HSE06 hybrid DFT gives an yttrium-on-silicon substitution in zinc-blende Ge0.5Si0.5 in F-43m, #216 (ordered model, charge +1, Y relaxed off the site) (remark: rough, as its electronic state depends on the k-points) an on-site IFC of Y (softest axis) of 4.4 eV/Å², an intermediate principal on-site spring constant k_mid of yttrium of 7.0 eV/Å² and an Y self-force constant along the stiffest principal axis of 13.6 eV/Å².
DFT (PBEsol) predicts that an yttrium-on-indium substitution in zinc-blende InP in F-43m, #216 (neutral) has an isotropic on-site force constant of Y of 9.5 eV/Å².